At the PBE+D3(BJ) level, a free-standing 2D crystal of In3Te4 (space group No. 166) (1 layer) shows an energy of cleavage of 0.45 J/m2. At the DFT-PBEsol level, the (101) surface of CoNiSi4 (space group No. 123) (12.3 Å film) shows an electron work function of 4.94 eV. According to DFT-PBE, Fe2Co3Al (space group No. 123) has a ΔE_f of -0.24 eV per atom. According to rSCAN, a free-standing 2D crystal of ZrSn2SeS5 (remark: doubtful: it includes the strain energy of another functional's geometry) has a ΔE_f of -0.87 eV per atom. According to DFT (LDA), the (11-20) surface of GaAlNAs (space group No. 156) (7.0 Å film) has a theoretical band gap of 0.92 eV. According to PBE+D3(BJ), a free-standing 2D crystal of alpha-GaGeTe (2 layers) has an energy of cleavage of 0.33 J/m2. At the DFT-r2SCAN level, Hg4ZnSeTe4 (space group No. 160) shows a theoretical band gap of 0.00 eV. At the DFT-PBE level, the (110) surface of CrSi2 (space group No. 139) (10.8 Å film) (remark: doubtful: it includes the strain energy of another functional's geometry) shows a surface energy σ of 1.98 J/m2. At the PET-OMat-S+D3(BJ) (machine-learned potential) level, the point defect Br_Cl in orthorhombic CaCl2 (space group No. 58) (1 in 16) shows a ΔE_sub of 0.60 eV. Experimentally, ZrO2 (phase not stated) has an electron affinity of 2.5 eV. According to HSE06@PBE, the (100) surface of polar orthorhombic ZrO2 (10.5 Å film) has an E_vac − E_CBM of 3.06 eV. At the DFT-PBEsol level, the point defect V_Ga^{×} (next to 1 Ga and 3 S) in a sheet of ordered GaSe0.5S0.5 (36-atom cell) shows a theoretical largest E_g near the Fermi energy of 1.196 eV and a theoretical energy gap between occupied and unoccupied states of 0.000 eV. According to DFT-PBEsol, the (100) surface of CuIn2PS2 (space group No. 119) (8.0 Å film) has a ⟨d_NN⟩ of 2.379 Å, a vertical distance between the film's topmost and bottommost nuclei of 6.898 Å and a separation of the closest pair of atoms of 2.217 Å. At the DFT-PBEsol level, the (001) surface of WCr2Si6 (space group No. 21) (12.8 Å film) (remark: doubtful) shows a ⟨d_NN⟩ of 2.428 Å, a vertical distance between the film's topmost and bottommost nuclei of 10.86 Å and a separation of the closest pair of atoms of 2.344 Å. According to PET-OMat-S (machine-learned potential), the point defect V_N^{×} (next to 2 Ge and 2 Si) in SnGe3Si2N8 (space group No. 160) (28-atom cell, from the pure elements) has an E_f of 2.70 eV. At the WC level, the (111) surface of Cu3Ni (space group No. 221) (6.1 Å film) (remark: doubtful: it includes the strain energy of another functional's geometry) shows a surface energy σ of 1.76 J/m2. At the PET-OMat-S+D3(BJ) (machine-learned potential) level, Li3PSe4 (space group No. 121) shows a ΔE_f of -0.77 eV per atom.